Q: What does PET-OMAD-S (machine-learned potential) give for TaSi5C6 (P3m1) (remark: doubtful: the cell is unstable against strain in DFT)?
A: The shear modulus (VRH average) is 102.2 GPa, the polycrystalline Young's modulus (Hill) is 263.4 GPa, the elastic stiffness c11 is 412.3 GPa, the elastic stiffness c12 is 95.18 GPa, the elastic stiffness c13 is 104.3 GPa and the elastic stiffness c33 is 446.7 GPa.

Q: What does PBEsol give for InGa2PSb2 (Cm)?
A: The shear modulus (VRH average) is 30.60 GPa, the polycrystalline Young's modulus (Hill) is 77.49 GPa, the ν_VRH is 0.266, the empirically estimated Vickers hardness is 4.621 GPa, the polycrystalline longitudinal elastic wave velocity v_l is 4.227 km/s and the transverse elastic wave velocity in the polycrystal is 2.386 km/s.